Computed values

According to r2SCAN+U shifted to the HSE06 gap, NbVO4 (I4_1md) has a calculated onset above band gap of 0.06 eV, an onset of direct absorption at 10 per μm of 2.70 eV, a direct absorption at 589 nm of 0.00 per μm and an efficiency of an ideal solar cell 0.5 μm thick by direct absorption of 13.2 %.

According to r2SCAN shifted to the HSE06 gap, Sc2RhPuO8 (Cmmm) has a calculated onset above band gap of 0.43 eV, an onset of direct absorption at 10 per μm of 2.41 eV, a direct absorption at 589 nm of 5.1 per μm and an efficiency of an ideal solar cell 0.5 μm thick by direct absorption of 20.5 %.

According to r2SCAN shifted to the HSE06 gap, CuNb(PO4)2 (P2_1/m) has a calculated onset above band gap of 0.12 eV, an onset of direct absorption at 10 per μm of 1.34 eV, a direct absorption at 589 nm of 22 per μm and an efficiency of an ideal solar cell 0.5 μm thick by direct absorption of 27.9 %.

According to r2SCAN+rVV10 shifted to the HSE06 gap, SbNS (P2_1/c) has a calculated onset above band gap of 0.41 eV, an onset of direct absorption at 10 per μm of 2.87 eV, a direct absorption at 589 nm of 0.00 per μm and an efficiency of an ideal solar cell 0.5 μm thick by direct absorption of 11.1 %.

According to r2SCAN+U shifted to the HSE06 gap, Ni5V(PO4)6 (R3) has a calculated onset above band gap of 0.00 eV, an onset of direct absorption at 10 per μm of 1.07 eV, a direct absorption at 589 nm of 11 per μm and an efficiency of an ideal solar cell 0.5 μm thick by direct absorption of 26.5 %.

According to r2SCAN shifted to the HSE06 gap, CaRhTeO6 (P312) has a calculated onset above band gap of 0.09 eV, an onset of direct absorption at 10 per μm of 1.86 eV, a direct absorption at 589 nm of 26 per μm and an efficiency of an ideal solar cell 0.5 μm thick by direct absorption of 21.2 %.

At the r2SCAN+U shifted to the HSE06 gap level, CoMnAlO4 (P4122) shows a calculated onset above band gap of 0.13 eV, an onset of direct absorption at 10 per μm of 3.86 eV, a direct absorption at 589 nm of 0.00 per μm and an efficiency of an ideal solar cell 0.5 μm thick by direct absorption of 6.3 %.

According to r2SCAN+U+rVV10 shifted to the HSE06 gap, Tl2VI2Br4 (Immm) has a calculated onset above band gap of 0.19 eV, an onset of direct absorption at 10 per μm of 1.58 eV, a direct absorption at 589 nm of 12 per μm and an efficiency of an ideal solar cell 0.5 μm thick by direct absorption of 28.7 %.

At the r2SCAN+U shifted to the HSE06 gap level, double perovskite Bi2FeCrO6 shows a calculated onset above band gap of 0.08 eV, an onset of direct absorption at 10 per μm of 3.01 eV, a direct absorption at 589 nm of 0.00 per μm and an efficiency of an ideal solar cell 0.5 μm thick by direct absorption of 7.5 %.

At the r2SCAN+rVV10 shifted to the HSE06 gap level, C14H14F3NO3 (P-1) shows a calculated onset above band gap of 0.10 eV, an onset of direct absorption at 10 per μm of 2.94 eV, a direct absorption at 589 nm of 0.00 per μm and an efficiency of an ideal solar cell 0.5 μm thick by direct absorption of 4.6 %.

At the r2SCAN shifted to the HSE06 gap level, YbAcS3 (Cmcm) shows a calculated onset above band gap of 0.04 eV, an onset of direct absorption at 10 per μm of 1.96 eV, a direct absorption at 589 nm of 46 per μm and an efficiency of an ideal solar cell 0.5 μm thick by direct absorption of 25.3 %.

According to r2SCAN shifted to the HSE06 gap, K2LiPdF6 (I4/mmm) has a calculated onset above band gap of 0.61 eV, an onset of direct absorption at 10 per μm of 3.45 eV, a direct absorption at 589 nm of 0.00 per μm and an efficiency of an ideal solar cell 0.5 μm thick by direct absorption of 1.6 %.

According to r2SCAN shifted to the HSE06 gap, defect chalcopyrite HgGa2S4 (I-4) has a calculated onset above band gap of 0.03 eV, an onset of direct absorption at 10 per μm of 3.58 eV, a direct absorption at 589 nm of 0.00 per μm and an efficiency of an ideal solar cell 0.5 μm thick by direct absorption of 8.8 %.

At the r2SCAN+rVV10 shifted to the HSE06 gap level, Cs2PaS3 (C2/m) shows a calculated onset above band gap of 0.33 eV, an onset of direct absorption at 10 per μm of 4.64 eV, a direct absorption at 589 nm of 0.00 per μm and an efficiency of an ideal solar cell 0.5 μm thick by direct absorption of 7.8 %.

At the r2SCAN shifted to the HSE06 gap + spin-orbit coupling level, Li2PbI4 (C2/m) shows a calculated onset above band gap of 0.08 eV, an onset of direct absorption at 10 per μm of 2.89 eV, a direct absorption at 589 nm of 0.00 per μm and an efficiency of an ideal solar cell 0.5 μm thick by direct absorption of 12.1 %.

According to r2SCAN+rVV10 shifted to the HSE06 gap, Tl5I2Br3 (C2/m) has a calculated onset above band gap of 0.14 eV, an onset of direct absorption at 10 per μm of 3.54 eV, a direct absorption at 589 nm of 0.00 per μm and an efficiency of an ideal solar cell 0.5 μm thick by direct absorption of 7.8 %.

According to r2SCAN+rVV10 shifted to the HSE06 gap, Na4Dy3ErSe8 (R-3m) (remark: 4f levels left out) has a calculated onset above band gap of 0.95 eV, an onset of direct absorption at 10 per μm of 3.65 eV, a direct absorption at 589 nm of 0.00 per μm and an efficiency of an ideal solar cell 0.5 μm thick by direct absorption of 0.8 %.

According to r2SCAN+rVV10 shifted to the HSE06 gap, Tl2TeF (C2/m) has a calculated onset above band gap of 0.39 eV, an onset of direct absorption at 10 per μm of 2.01 eV, a direct absorption at 589 nm of 11 per μm and an efficiency of an ideal solar cell 0.5 μm thick by direct absorption of 19.1 %.

At the r2SCAN shifted to the HSE06 gap level, Li2HfSe2S (Immm) shows a calculated onset above band gap of 0.38 eV, an onset of direct absorption at 10 per μm of 2.26 eV and an efficiency of an ideal solar cell 0.5 μm thick by direct absorption of 17.9 %.

At the r2SCAN+rVV10 shifted to the HSE06 gap level, BaIn2ThTe4 (P2/m) shows a calculated onset above band gap of 0.90 eV, an onset of direct absorption at 10 per μm of 1.97 eV, a direct absorption at 589 nm of 13 per μm and an efficiency of an ideal solar cell 0.5 μm thick by direct absorption of 6.1 %.

At the r2SCAN+rVV10 shifted to the HSE06 gap level, MnC6N2H4Br2 (P2_1) shows a calculated onset above band gap of 0.04 eV, an onset of direct absorption at 10 per μm of 4.48 eV, a direct absorption at 589 nm of 0.00 per μm and an efficiency of an ideal solar cell 0.5 μm thick by direct absorption of 6.9 %.

According to r2SCAN+rVV10 shifted to the HSE06 gap, SrBi2SnS6 (R3) has a calculated onset above band gap of 0.42 eV, an onset of direct absorption at 10 per μm of 2.31 eV, a direct absorption at 589 nm of 0.00 per μm and an efficiency of an ideal solar cell 0.5 μm thick by direct absorption of 15.0 %.

At the r2SCAN shifted to the HSE06 gap level, Nb2Ir2InSb (I-42d) shows a calculated onset above band gap of 0.43 eV, an onset of direct absorption at 10 per μm of 1.93 eV, a direct absorption at 589 nm of 19 per μm and an efficiency of an ideal solar cell 0.5 μm thick by direct absorption of 23.5 %.

According to r2SCAN+rVV10 shifted to the HSE06 gap, Ba2GeSe4 (P2_1/m) has a calculated onset above band gap of 0.05 eV, an onset of direct absorption at 10 per μm of 3.26 eV, a direct absorption at 589 nm of 0.00 per μm and an efficiency of an ideal solar cell 0.5 μm thick by direct absorption of 13.7 %.

According to r2SCAN+U shifted to the HSE06 gap, V2O3F (Imma) has a calculated onset above band gap of 0.07 eV, an onset of direct absorption at 10 per μm of 2.24 eV, a direct absorption at 589 nm of 3.8 per μm and an efficiency of an ideal solar cell 0.5 μm thick by direct absorption of 23.1 %.

According to r2SCAN shifted to the HSE06 gap, EuFeOSe (Cmc2_1) has a calculated onset above band gap of 0.04 eV, an onset of direct absorption at 10 per μm of 1.85 eV, a direct absorption at 589 nm of 30 per μm and an efficiency of an ideal solar cell 0.5 μm thick by direct absorption of 26.7 %.

According to r2SCAN+rVV10 shifted to the HSE06 gap, K6AlP3 (P21/m) has a calculated onset above band gap of 0.52 eV, an onset of direct absorption at 10 per μm of 2.34 eV, a direct absorption at 589 nm of 3.6 per μm and an efficiency of an ideal solar cell 0.5 μm thick by direct absorption of 18.7 %.

According to r2SCAN shifted to the HSE06 gap, BaAg2S2 (P-3m1) has a calculated onset above band gap of 0.05 eV, an onset of direct absorption at 10 per μm of 3.30 eV, a direct absorption at 589 nm of 1.9 per μm and an efficiency of an ideal solar cell 0.5 μm thick by direct absorption of 21.5 %.

At the r2SCAN+rVV10 shifted to the HSE06 gap level, Th2CCl3 (C2/m) shows a calculated onset above band gap of 0.28 eV, an onset of direct absorption at 10 per μm of 1.68 eV and an efficiency of an ideal solar cell 0.5 μm thick by direct absorption of 19.0 %.

At the r2SCAN shifted to the HSE06 gap + spin-orbit coupling level, CdTe (R-3m) shows a calculated onset above band gap of 0.55 eV, an onset of direct absorption at 10 per μm of 2.58 eV, a direct absorption at 589 nm of 1.5 per μm and an efficiency of an ideal solar cell 0.5 μm thick by direct absorption of 16.2 %.

According to r2SCAN+rVV10 shifted to the HSE06 gap, Cd2GeSe4 (I-42m) has a calculated onset above band gap of 0.05 eV, an onset of direct absorption at 10 per μm of 3.10 eV, a direct absorption at 589 nm of 0.00 per μm and an efficiency of an ideal solar cell 0.5 μm thick by direct absorption of 13.9 %.

According to r2SCAN shifted to the HSE06 gap, Tl2MgPu3O12 (C2/m) has a calculated onset above band gap of 0.02 eV, an onset of direct absorption at 10 per μm of 2.60 eV, a direct absorption at 589 nm of 0.00 per μm and an efficiency of an ideal solar cell 0.5 μm thick by direct absorption of 10.4 %.